Computed values

crystal & case & functional & remark & length of the new H-Ta bond in the product [Å] \\
\hline
amorphous Ta2O5 with 4.7 OH per nm² & reaction C3H9OSi* + H2 → C3H10OSi + H* at a full inhibitor layer of (dimethylamino)trimethylsilane (bound by SiMe3(NMe2) + H* → SiC3H9* + C2H7N; 3.9 per nm²), 1.27 nm² cell & r2SCAN+rVV10 & one patch of a glass that a learned potential made; the slab has a lower form & 1.83 \\